Simulation summary

Compound & Symmetry & Case & Method & Result \\
\hline
YSeCl & F-43m & - & SevenNet-0+D3(BJ) (machine-learned potential) & arithmetic mean of the Voigt and Reuss shear moduli 16.68 GPa; E_VRH 46.64 GPa; second-order elastic constant C11 147.2 GPa; second-order elastic constant C12 40.41 GPa; second-order elastic constant C44 5.57 GPa; Poisson's ratio (Voigt–Reuss–Hill average) 0.398 \\
Ca2PbS3 & P-3m1 & - & GGA-PBEsol & second-order elastic constant C13 43.43 GPa; second-order elastic constant C33 102.0 GPa; second-order elastic constant C44 49.38 GPa; Poisson's ratio (Voigt–Reuss–Hill average) 0.246; longitudinal sound speed in the polycrystalline material 4.955 km s⁻¹; aggregate shear-wave velocity V_S 2.875 km s⁻¹ \\
Gd3Ag2Al & P4/mmm & - & HSE & total magnetic moment per atom 3.7 μB/atom \\
InGa2BAs4 & R3m & -1.6% biaxial strain in the (0001) plane & HISS & energy relative to the unstrained structure 6.114 meV per atom; ⟨σ_∥⟩ (tension positive) -2.935 GPa \\